[PBEsol+U] In3O8ScZn2 (space group #166): average volume per atom = 12.2 Å³/atom
[TPSS] In2TeN (space group P4/mmm) (remark: doubtful: it includes the strain energy of another functional's geometry): excess enthalpy over a mechanical mixture of Fm-3m InTe and Fm-3m InN = 796.8 meV atom⁻¹
[GGA-PBEsol] Mg6ScY (space group #123) (remark: without LO-TO splitting): highest optical phonon frequency at Γ = 244 cm^-1
[GGA-PBEsol] AgSn2 (space group Fm-3m), -0.8% biaxial strain in the (111) plane (remark: doubtful): electronic density of states near the Fermi level (within about 0.2 eV) = 0.515 states/eV per atom, Fermi-surface average of v_F = 10.30 10⁵ m/s
[GGA-PBEsol] Zn4Te3Se (space group P-43m) (remark: doubtful): mean electronic dielectric constant ε_∞ = 8.790, orientation-averaged phonon thermal conductivity at room temperature = 13.17 W m-1 K-1, average κ_L at room temperature (isotopically pure) = 13.61 W m-1 K-1, direction-averaged n(0) = 2.965
[GGA-PBEsol] Cd2Mg2SSe3 (space group #156): conduction-band effective mass = 0.14 m₀
[HSE06+D3] YHBr2 (space group P63/mmc), +2.4% biaxial strain in the (0001) plane: calculated direct band gap = 4.586 eV, total energy per atom referenced to zero strain = 8.821 meV atom⁻¹, mean biaxial stress (tension positive) = 2.542 GPa
[BEEF-vdW] CaLaPrZn (space group #139): average volume per atom = 33.9 Å³/atom
[MACE-MPA-0 (machine-learned potential)] MgSe3Sn2TeZn (space group #8) (remark: doubtful: the cell and its end members may not have kept one structure): excess enthalpy over a mechanical mixture of Cm Mg2Sn2Se3Te and Cm Zn2Sn2Se3Te = 2.511 meV atom⁻¹
[GGA-PBEsol] WCu5 (space group Cmmm): average volume per atom = 12.2 Å³/atom
[MS-PBEl] MgSeTe2Zn2 (space group #156): harmonic average of the effective mass of holes over crystal directions = 0.283 m₀
[HISS] F8SrY2 (space group #12): calculated direct band gap = 10.62 eV
[SevenNet-0 (machine-learned potential)] BiF5OTl2 (space group #107): lowest ω_opt(Γ) (< 0 if imaginary) = -46.74 cm^-1
[mBJ] KRhSe2 (space group #166): harmonic average of the effective mass of holes over crystal directions = 1.475 m₀
[HSE] MgRh2W (space group #123), +4.5% equibiaxial strain in (100), other strain components zero: lowest ω_opt(Γ) (< 0 if imaginary) = 106.1 cm^-1
[r²SCAN] CaGa6Pd (space group #123): formation enthalpy = -0.46 eV per atom